Q: What does r2SCAN molecular dynamics give for a recoiling B atom in BN (F-43m) (bonded to 4 N, 184-atom cell at 0 K, kicked along [0.27 -0.77 1], 48° from pointing at a bonded neighbour, on a line that passes 0.6 Å from the B atom 2.5 Å ahead) (remark: not checked against measurements; from the kinematics of one head-on collision with a free atom)?
A: The kinematic threshold energy Eth of incident H ions for any lasting lattice damage is 359 eV, the kinematic threshold energy Eth of incident He ions for any lasting lattice damage is 142 eV, the kinematic threshold energy Eth of incident B ions for any lasting lattice damage is 112 eV, the kinematic threshold energy Eth of incident F ions for any lasting lattice damage is 121 eV, the kinematic threshold energy Eth of incident Ar ions for any lasting lattice damage is 167 eV and the kinematic threshold energy Eth of incident As ions for any lasting lattice damage is 254 eV.

Q: What does r2SCAN molecular dynamics give for a recoiling Al atom in AlF3 (α-AlF3 structure, bonded to 6 F, 176-atom cell at 0 K, kicked along [1 -0.81 -0.19 0.09], 38° from pointing at a bonded neighbour, on a line that passes 1.0 Å from the F atom 3.4 Å ahead) (remark: not checked against measurements; from the kinematics of one head-on collision with a free atom)?
A: The kinematic threshold energy Eth of incident H ions for any lasting lattice damage is 295 eV, the kinematic threshold energy Eth of incident He ions for any lasting lattice damage is 91.1 eV, the kinematic threshold energy Eth of incident B ions for any lasting lattice damage is 50.2 eV, the kinematic threshold energy Eth of incident F ions for any lasting lattice damage is 42.3 eV, the kinematic threshold energy Eth of incident Ar ions for any lasting lattice damage is 42.6 eV and the kinematic threshold energy Eth of incident As ions for any lasting lattice damage is 52.7 eV.